Calculated properties

formula	case	theory	remark	indium-115 quadrupolar coupling C_Q [MHz]
a-InGaZnO4 obtained at a quenching rate of 270 K ps⁻¹	In atom (bonded to 5 O at 2.10 to 2.20 Å), quenched sample no. 1, free of defects	HSE06 on r2SCAN geometries	such values missed their lab check, which had only other elements; a learned potential made the glass	248